Computed values

* Si(100)/Mo8P5 interface: DFT (r2SCAN) interfacial energy γ 1.15 J m-2